DFT results

We ran HSE06 + spin-orbit coupling on the junction between ZnMgSe (Zn content 31.25%) and ZnCdSe (Zn content 43.75%), (001) orientation, at the in-plane lattice constant of InP and found that its conduction band step from the first layer to the second layer is -0.760 eV, its valence band step from the second layer to the first layer is -0.551 eV, its calculated Eg(first layer) is 2.995 eV and its calculated Eg(second layer) is 1.684 eV.
When Sc0.9Si0.1O1.55 on a SiGe3 substrate is calculated with dielectric-dependent PBE0 (remark: a learned potential made the glass; this method failed its lab check), the calculated Eg (insulator) is 6.165 eV.
We ran r2SCAN+rVV10 on R-3m RbYS2(0001) covered by P4/nmm NdOCl(001) and found that its work of separation per unit area is 0.15 J/m², its minimum interfacial distance is 3.51 Å and its interface dipole Δ is 0.48 eV.
We ran r2SCAN+rVV10 on Y(0001) deposited on LiTaO3(10−10) and found that its interfacial distance is 1.00 Å.
When 1L-WS2 on a VTe2 electrode is calculated with r2SCAN+rVV10 with HSE06 band edges (remark: this method failed a lab check: a barrier's change between two contacts, against spectra), the electron barrier height is 1.046 eV and the hole barrier height is 1.02 eV.
We ran r2SCAN with hybrid band edges on B0.7Al0.3O1.5 on a 1L-WS2 substrate (remark: a learned potential made the glass; this method failed its lab check) and found that its conduction band step from the semiconductor to the insulator is 2.328 eV and its valence band step from the insulator to the semiconductor is 4.826 eV.
We ran r2SCAN with hybrid band edges on Ge0.7Ga0.3O1.85 on a 4H-SiC substrate (remark: a learned potential made the glass) and found that its valence band step from the insulator to the semiconductor is 3.276 eV.
We ran r2SCAN+rVV10 with HSE06 band edges on an Ama2 Sr2SnS4(100)/Fm-3m LiCl(100) stack and found that its valence band step from the substrate to the film is 1.72 eV and its conduction band step from the substrate to the film is -2.58 eV.
When a Ni2Si/Si(001) stack, with segregated S is calculated with DFT-r2SCAN, the interfacial energy is 1.08 J/m².
When a Pm-3m YZn(110)/F-43m AlSb(110) stack is calculated with r2SCAN+rVV10 with HSE06 band edges (remark: this method failed a lab check: a barrier's change between two metals on one substrate), the electron barrier height is 0.83 eV and the hole barrier height is 0.72 eV.
We ran HSE06 + spin-orbit coupling on the junction between Ge and ZnCdSe (Zn content 93.75%), (110) orientation, at the in-plane lattice constant of Ge (remark: this method failed a lab check: barrier for electrons) and found that its conduction band step from the first layer to the second layer is 0.015 eV.
When Pt(111) deposited on Ca-terminated CaSnO3(010) is calculated with r2SCAN+rVV10, the interfacial distance is 2.39 Å.
When a P3m1 CuScS2(11-20)/F-43m SiC(110) stack is calculated with r2SCAN+rVV10 with HSE06 band edges, the valence band step from the substrate to the film is 0.87 eV and the conduction band step from the substrate to the film is 0.50 eV.
We ran r2SCAN with dielectric-dependent hybrid r2SCAN band edges on epitaxial BaO on a Si(001) substrate, with 4 added O atoms (remark: this method failed its lab check) and found that its valence band step from the insulator to the semiconductor is 1.48 eV and its Ec(insulator) − Ev(semiconductor) is 2.66 eV.
When an I-42d ZnGeAs2(110)/F-43m CuBr(110) stack is calculated with DFT-HSE06 (remark: not checked against measurements), the valence band step from the substrate to the film is 0.43 eV and the conduction band step from the substrate to the film is -0.70 eV.
When Ge in place of Si at the interface of C49-TiSi2(021) on Si(110) (1.19×10¹⁴ per cm²) is calculated with DFT-r2SCAN (remark: an idealized interface; this method failed its lab check), the electron barrier height is 0.40 eV and the hole barrier height is 0.38 eV.